First-principles data

monoclinic Pt5Bi8I3 (space group C2/m), r2SCAN-optimized geometry with lattice parameters b < c < a
functional: HSE06
remark: without dispersion, so weakly bound layers or chains may lie too far apart
Fermi velocity averaged over the Fermi surface: 5.76 ×10⁵ m/s